Computed values

crystal	space group	case	theory	result
PbBa₄TeSe₄	No. 87	-	DFT (PBEsol)	Debye temperature (elastic) 196.0 K
Ge₃C	No. 166	using the Si₃C cell parameters	HSEsol	calculated Eg 0.0 eV